Calculated properties

r2SCAN+rVV10 run on a 5-layer stack of WS2 in AbA BcB AbA CaC AcA stacking, sites lettered from the bottom, anions in capitals finished: spacing between the facing atomic planes of layers 1 and 2 (from the bottom) = 3.128 Å, spacing between the facing atomic planes of layers 2 and 3 (from the bottom) = 3.118 Å, spacing between the facing atomic planes of layers 3 and 4 (from the bottom) = 3.119 Å, spacing between the facing atomic planes of layers 4 and 5 (from the bottom) = 3.136 Å
RPBE run on diffusion of the Ti self-interstitial along the (131) twin boundary in C54 TiSi2, cell setting with a < b < c (remark: not checked against measurements) finished: segregation energy from the same defect in bulk TiSi2 (negative if bound) = -1.10 eV
RPBE//rev-vdW-DF2 run on adsorbed H2O on Sc–Si-terminated ScSi(010) (lattice constants ordered c < a < b) (remark: the same calculation in rev-vdW-DF2 missed its lab check) finished: adsorption energy (negative if bound) = -0.51 eV
ωB97M-V//ωB97X-D3(BJ) run on the gas-phase dissociation BMe2(AsH3)⁻ (rearranged) → BMe2⁻ + AsH3 (remark: not checked against measurements) finished: dissociation energy at 0 K = 3.90 eV